First-principles data

ordered CsO4I0.5Br0.5 (I-4m2, tetragonal) (biaxial ε_∥ = +1.5%, (001) plane) was studied in LDA, where its strain-induced change in total energy equals 1.227 meV/atom and its average in-plane stress (σ_xx + σ_yy)/2 (tensile > 0) equals 0.630 GPa.
Al2BiP (I-42d, tetragonal) ([001] axis strained by +3%, remaining dimensions unchanged) was studied in r2SCAN, where its strain-induced change in total energy equals 6.862 meV/atom and its uniaxial stress (tension positive) equals 2.848 GPa.
ordered Mg0.5Zn0.5O (P-3m1, trigonal) (+1% axial strain in the [0001] direction) was studied in PBEsol, where its strain-induced change in total energy equals 0.757 meV/atom and its uniaxial stress (tension positive) equals 2.766 GPa.
Within r2SCAN, monoclinic AlNbO4 (C2/m, monoclinic) (-1.5% axial strain in the [010] direction) is found to have a strain-induced change in total energy of 2.413 meV/atom and a uniaxial stress (tension positive) of -4.390 GPa.
Within LDA, PbSe2Sn (P4/mmm, tetragonal) (biaxial ε_∥ = -1.6%, (001) plane) is found to have a strain-induced change in total energy of 7.631 meV/atom and an average in-plane stress (σ_xx + σ_yy)/2 (tensile > 0) of -2.880 GPa.
Within r²SCAN+D3(BJ), tetradymite-type Bi2Se2Te (biaxial ε_∥ = +1.5%, (0001) plane) is found to have a strain-induced change in total energy of 3.360 meV/atom and an average in-plane stress (σ_xx + σ_yy)/2 (tensile > 0) of 1.146 GPa.
Within Stillinger-Weber (force field), Cd4Hg2S3Se2Te (Cm, monoclinic) (biaxial ε_∥ = -2.4%, (001) plane) is found to have a strain-induced change in total energy of 11.14 meV/atom and an average in-plane stress (σ_xx + σ_yy)/2 (tensile > 0) of -2.829 GPa.
Mg2Pb2S5Sn (R3m, rhombohedral) (+2.4% axial strain in the [0001] direction) was studied in MACE-MPA-0 (machine-learned potential), where its strain-induced change in total energy equals 3.043 meV/atom and its uniaxial stress (tension positive) equals 1.819 GPa.
n = 3 Ruddlesden–Popper O10Sr4Ti3 (biaxial ε_∥ = +1%, (001) plane) was studied in r2SCAN, where its strain-induced change in total energy equals 2.536 meV/atom and its average in-plane stress (σ_xx + σ_yy)/2 (tensile > 0) equals 3.152 GPa.
Within LDA, ordered Mg0.2Cd0.8Te (R3m, rhombohedral) (+0.75% axial strain in the [1-100] direction) is found to have a strain-induced change in total energy of 0.342 meV/atom and a uniaxial stress (tension positive) of 0.306 GPa.
Ge2Sn2S3Se (R3m) (+1.12% shear strain between [1-100] and [0001]) was studied in HSE06 (remark: doubtful: it relaxed to a cell whose proportions differ from the given one's by over 8%), where its strain-induced change in total energy equals 0.215 meV/atom and its shear component of the stress tensor equals 0.292 GPa.
Within SevenNet-0 (machine-learned potential), Ge3Hf3N8 (R-3m, rhombohedral) (biaxial ε_∥ = -1.5%, (11-20) plane) is found to have a strain-induced change in total energy of 5.901 meV/atom and an average in-plane stress (σ_xx + σ_yy)/2 (tensile > 0) of -5.296 GPa.
1T-HfSe2 (-0.5% axial strain in the [11-20] direction) was studied in r²SCAN+D3(BJ), where its strain-induced change in total energy equals 0.260 meV/atom and its uniaxial stress (tension positive) equals -0.613 GPa.
Within LDA, tetradymite Bi2STe2 (-3% axial strain in the [11-20] direction) is found to have a strain-induced change in total energy of 5.365 meV/atom and a uniaxial stress (tension positive) of -1.937 GPa.
MgPb3SnS5 (R3m) (-3.6% uniaxial strain along [0001], other dimensions held) was studied in PBEsol, where its strain-induced change in total energy equals 9.449 meV/atom and its uniaxial stress (tension positive) equals -3.583 GPa.
Within MACE-MPA-0+D3(BJ) (machine-learned potential), H6Li2O6Pt (P-3, trigonal) (biaxial ε_∥ = -2.25%, (0001) plane) is found to have a strain-induced change in total energy of 2.823 meV/atom and an average in-plane stress (σ_xx + σ_yy)/2 (tensile > 0) of -2.849 GPa.